Computed values

According to LAK on r2SCAN geometries, a Ga atom (bonded to 5 O; 3.27 Å from the defect) at interstitial H (charge +1; as a hydroxyl; nearest metals In at 2.6 Å, In at 2.8 Å, In at 2.8 Å, Ga at 3.3 Å and In at 3.6 Å) in amorphous InGaO_x (In/Ga = 2/1) (remark: such values missed their lab check; a learned potential made the glass) has a nuclear quadrupole coupling constant C_Q of ⁷¹Ga of 21.4 MHz.
At the r2SCAN molecular dynamics level, the recoil ejection of AlF from the surface of initially adsorbate-free Al(100) slab with F added at an areal density of 3.1 nm⁻² (E_recoil = 8.665 eV applied to AlF as a whole along the outward surface normal, 3 Al-F surface bonds, Al 1.62 Å below the topmost atom, 1.27 nm² cell, 0 K, single trajectory, desorbing fragment = kicked atoms and any ligands dragged along, minus those lost) shows a drag-back force on the escaping fragment at 8.83 fs of 5.79 eV/Å, a drag-back force on the escaping fragment at 20.6 fs of 6.07 eV/Å, a drag-back force on the escaping fragment at 35.71 fs of 5.07 eV/Å, a drag-back force on the escaping fragment at 182.38 fs of -4.39 eV/Å, a drag-back force on the escaping fragment at 199.02 fs of 4.85 eV/Å and a drag-back force on the escaping fragment at 335.87 fs of -0.33 eV/Å.
According to LAK on r2SCAN geometries, an O atom (bonded to 3 In and 1 Zn; to 3 In without the defect; 3.10 Å from the defect) at interstitial H (charge -1; as a hydroxyl; nearest metals Zn at 2.5 Å, Zn at 2.6 Å, In at 2.8 Å, Ga at 3.0 Å and In at 3.2 Å) in In-Ga-Zn oxide (amorphous, 2:1:3 metal atomic ratio) (remark: such values missed their lab check; a learned potential made the glass; it may ionize in a larger cell; metals trap two of the electrons, and in HSE06 such forms are almost never as stable as charge +1; includes a lasting rearrangement of the glass; the sign means little, as η is near 1) has a ¹⁷O quadrupole coupling constant (C_Q) of 2.16 MHz.
According to rev-vdW-DF2, RuF₅* on Al-terminated RuAl(100) precovered by CH₃* at 5.6 nm⁻² (surface cell area 1.07 nm²) (remark: this method missed its lab check on clean surfaces; the layer rearranges into a higher form than its reference, and a lower one may exist; it may split as it lands) has a weakening of adsorption relative to the clean surface (positive if weaker) of 1.56 eV.
According to HSE06 on r2SCAN geometries, an O atom (neighbours Zn at 1.90 Å (which has 4 O), Zn at 1.92 Å (3 O), In at 2.22 Å (5 O), Zn at 2.27 Å (5 O); 3.02 Å from the defect) at interstitial H (charge -1; as H on metal; nearest metals Zn at 1.6 Å, Zn at 1.6 Å, In at 2.9 Å, In at 2.9 Å and In at 3.2 Å) in amorphous InZnO_x (In/Zn = 1/1) (remark: such values missed their lab check; a learned potential made the glass; usually not the lowest form at this charge; includes a lasting rearrangement of the glass) has a ¹⁷O quadrupole coupling constant (C_Q) of 2.40 MHz and an electric field gradient asymmetry parameter of 0.58.
According to HSE06 hybrid DFT, Os_Ge in Ge (charge-state-specific ground-state geometry) has a change in defect formation energy at -1.5% volumetric strain under hydrostatic deformation, charge state 0 of -24 meV, a change in defect formation energy at +1.5% volumetric strain under hydrostatic deformation, charge state 0 of 25 meV, a formation energy relative to the unstrained crystal at -2% biaxial strain in the (001) plane, most stable orientation, defect charge 0 of -54 meV, a formation energy relative to the unstrained crystal at +2% biaxial strain in the (001) plane, most stable orientation, defect charge 0 of 34 meV, a strain-induced shift in formation energy for the lowest-energy defect orientation, uniaxial stress along [110], -1% strain, q = 0 of -12 meV and a strain-induced shift in formation energy for the lowest-energy defect orientation, uniaxial stress along [110], +1% strain, q = 0 of 9 meV.
According to PBEsol on HSE06 geometries, Si on Hf's site next to Y on Hf's site in monoclinic HfO2 (P21/c) (charge 0, spin 1/2, about C1 symmetry, nucleus: Hf with 7 O at 2.01 to 2.27 Å, 2.12 Å from the atom with the most spin) (remark: a lower, rearranged state exists; the isotropic part lacks core polarization) has an isotropic component of the ¹⁷⁷Hf hyperfine tensor of -15.0 MHz and a dipolar ¹⁷⁷Hf hyperfine coupling constant T (A∥ = a_iso + 2T) of 0.65 MHz.
At the LAK on r2SCAN geometries level, an O atom (bonded to 2 In and 2 Zn; 3.92 Å from the defect) at interstitial H (charge +1; as a hydroxyl; nearest metals Zn at 2.2 Å, Zn at 2.5 Å, In at 2.6 Å, In at 2.6 Å and In at 2.8 Å) in amorphous InZnO_x (In/Zn = 1/2) (remark: such values missed their lab check; a learned potential made the glass) shows a ¹⁷O quadrupole coupling constant (C_Q) of 1.92 MHz.